MgCdHgS3 (space group P-4m2) by PBEsol -> Debye characteristic temperature from elastic data 214.8 K
Na3Ba2CaP2Sb (space group Amm2) by AM05 (remark: doubtful: it includes the strain energy of another functional's geometry) -> E_f -0.75 eV/atom
BaZnAl3 (space group I-4m2) by r2SCAN -> average volume per atom 23.1 A^3/atom
Au3AsTe4 (space group I-42m), (001) in-plane biaxial strain of +2.25% by HSE06 -> average volume per atom 30.8 A^3/atom
Mg3ZnSi2O8 (space group Cm) by rigid-ion Morse (force field) -> softest optical mode frequency at q = 0 (negative if unstable) 65.03 cm^-1
iodine(I) chloride (ICl) (space group Cmcm) by HSE06+D3 -> softest optical mode frequency at q = 0 (negative if unstable) 39.04 cm^-1
AuSbS2 (space group Cm) by PET-MAD-S 1.6+D3(BJ) (machine-learned potential) (remark: without LO-TO splitting) -> ω_max(Γ) 336 cm^-1
Cs2SeI4 (space group I4/mmm), (001) in-plane biaxial strain of -2.4% by r2SCAN+D3(BJ) -> average volume per atom 49.2 A^3/atom
BaEu4Li (space group P4/mmm) by SevenNet-l3i5 (machine-learned potential) -> E_f 0.03 eV/atom
BaYO2Cl (space group P4mm) by PET-MAD-S 1.6+D3(BJ) (machine-learned potential) -> elastic modulus C44 14.40 GPa, ν_VRH 0.309, speed of sound (longitudinal, polycrystalline) 4.291 km/s, S-wave velocity of the polycrystalline material 2.257 km/s, Debye characteristic temperature from elastic data 264.5 K
TaRh2 (space group Cmmm) by r2SCAN-L -> density of states N(E) averaged over approximately EF ± 0.2 eV 0.502 states/eV per atom
α-germanium(II) telluride (space group R3m), +1.8% shear, axes [11-20] and [1-100] by r2SCAN (remark: without LO-TO splitting) -> ω_max(Γ) 158 cm^-1 [lab value: unstrained GeTe (rhombohedral, R3m): highest zone-centre phonon 122 cm⁻¹ (A1 mode, Raman)]
Mo2AlC MAX phase by PBEsol -> resistivity ρ at 300 K 14.7 μΩ·cm
calcium trisulfide (CaS3) (space group Aea2) by r2SCAN+D3(BJ) (remark: without LO-TO splitting) -> ω_max(Γ) 498 cm^-1
WNi2Pt2 (space group C2/m) by PET-OMat-S (machine-learned potential) -> E_f -0.24 eV/atom
LaSc2Ga2 (space group I4/mmm) by AM05 -> density of states N(E) averaged over approximately EF ± 0.2 eV 0.834 states/eV per atom
Nb3Mo2Pd (space group P4/mmm) by r2SCAN-L -> density of states N(E) averaged over approximately EF ± 0.2 eV 0.911 states/eV per atom
HfRu3B (space group Pm-3m) by rev-vdW-DF2 -> density of states N(E) averaged over approximately EF ± 0.2 eV 0.539 states/eV per atom
Hf2ZrAl6 (space group P6/mmm) by r2SCAN -> E_f -0.42 eV/atom
ordered InSb0.6As0.4 (space group C2) by PBEsol -> Debye characteristic temperature from elastic data 208.4 K
TiPtSi (space group P-62m) by PET-MAD-S 1.6 (machine-learned potential) -> E_f -1.02 eV/atom
ordered K1.5Na0.5S2O5 (space group Pm) by DSH -> calculated Eg 7.08 eV
sodium sulfhydrate (NaHS) (space group I4/m), (001) in-plane biaxial strain of -2.4% by SevenNet-0 (machine-learned potential) -> strain energy per atom 3.539 meV atom⁻¹, mean biaxial stress (tension positive) -1.345 GPa
Ag5In (space group R32) by PET-MAD-S 1.6 (machine-learned potential) -> bulk modulus K 78 GPa
Co6Zn3Sn2Pb (space group Immm) by r2SCAN -> mean Pb–neighbor distance (8 nearest neighbors) 2.630 Å
Cu2ZrCl6 (space group R-3) by r2SCAN+D3(BJ) (remark: without LO-TO splitting) -> ω_max(Γ) 325 cm^-1
YPd7 (space group Fm-3m) by GFN1-xTB (tight binding) -> softest optical mode frequency at q = 0 (negative if unstable) 81.53 cm^-1
SrNiF6 (space group R-3), on the lattice of CaNiF6 by GW (G0W0 from PBE) -> calculated direct gap Eg,dir 4.576 eV
ZrTiPt (space group Imma) by PET-OMAD-S (machine-learned potential) -> softest optical mode frequency at q = 0 (negative if unstable) 61.47 cm^-1
AlGeP (space group P3m1) by HSE06 -> calculated direct gap Eg,dir 1.757 eV
Gd2B (space group R-3m) by PBEsol -> elastic modulus C33 41.96 GPa, elastic modulus C44 14.86 GPa, largest on-site spin moment 7.089 Bohr magnetons
NiIr7 (space group Fm-3m) by PBEsol -> density of states N(E) averaged over approximately EF ± 0.2 eV 1.095 states/eV per atom, DOS spin polarization near EF 1.62 %, GH 206.9 GPa, Hill-averaged Young's modulus 521.3 GPa, elastic modulus C11 568.2 GPa, elastic modulus C12 257.7 GPa